DFT results

WHfS4 [P-6m2, no. 187] by LDA -> density of electronic states g(E) within roughly 0.2 eV on either side of the Fermi level 0.216 states/eV per atom
TaNb2CN2 [Cm, no. 8] by r2SCAN+SOC -> density of electronic states g(E) within roughly 0.2 eV on either side of the Fermi level 0.455 states/eV per atom
Ta3Mg [P4/mmm, no. 123], at the lattice parameters of Ta3In by GAM -> density of electronic states g(E) within roughly 0.2 eV on either side of the Fermi level 0.789 states/eV per atom, mean Fermi velocity ⟨vF⟩ 3.560 10⁵ m/s
Ca2PtAu [P4/mmm] by WC (remark: doubtful) -> density of electronic states g(E) within roughly 0.2 eV on either side of the Fermi level 0.409 states/eV per atom
Si2CGe [P-4m2], at 2.5 GPa by r2SCAN+D3(BJ)-ATM -> density of electronic states g(E) within roughly 0.2 eV on either side of the Fermi level 0.137 states/eV per atom
SrIr2O6 [P-31m, no. 162], shear strain of +1.8% between the [11-20] and [1-100] directions by r²SCAN -> density of electronic states g(E) within roughly 0.2 eV on either side of the Fermi level 0.511 states/eV per atom, spin polarisation of the electronic states near the Fermi level 51.79 %, largest atomic spin magnetic moment 0.490 Bohr magnetons
SrAg5 [F-43m, no. 216] by r²SCAN -> density of electronic states g(E) within roughly 0.2 eV on either side of the Fermi level 0.463 states/eV per atom, Drude plasma energy ħω_p averaged over directions 4.940 eV, orientationally averaged ρλ figure of merit 15.76 10⁻¹⁶ Ω m²
SnGeSe4 [Cmmm] by HSEsol -> density of electronic states g(E) within roughly 0.2 eV on either side of the Fermi level 0.128 states/eV per atom
BaSrCu2Ga2 [P-3m1, no. 164] by r²SCAN -> density of electronic states g(E) within roughly 0.2 eV on either side of the Fermi level 0.908 states/eV per atom, Drude plasma energy ħω_p averaged over directions 4.724 eV, Drude plasma frequency for light polarized in the basal plane 5.271 eV, orientationally averaged ρλ figure of merit 12.64 10⁻¹⁶ Ω m², (ρλ)_ab 10.92 10⁻¹⁶ Ω m², ρλ along the c-axis 18.46 10⁻¹⁶ Ω m²
YNiNS [R-3m, no. 166] by MVS -> density of electronic states g(E) within roughly 0.2 eV on either side of the Fermi level 0.536 states/eV per atom
YIn2Ga2 [I4/mmm, no. 139] by GGA-PBEsol -> density of electronic states g(E) within roughly 0.2 eV on either side of the Fermi level 0.380 states/eV per atom, Drude plasma energy ħω_p averaged over directions 5.974 eV, Drude plasma frequency for light polarized in the basal plane 6.677 eV, ωp ∥ c 4.229 eV, orientationally averaged ρλ figure of merit 13.81 10⁻¹⁶ Ω m², (ρλ)_ab 11.35 10⁻¹⁶ Ω m²
Nb2GaC [R3m, no. 160] by GGA-PBEsol -> density of electronic states g(E) within roughly 0.2 eV on either side of the Fermi level 0.388 states/eV per atom, mean Fermi velocity ⟨vF⟩ 4.788 10⁵ m/s, Drude plasma energy ħω_p averaged over directions 4.593 eV, Drude plasma frequency for light polarized in the basal plane 5.363 eV, ωp ∥ c 2.403 eV, orientationally averaged ρλ figure of merit 13.15 10⁻¹⁶ Ω m²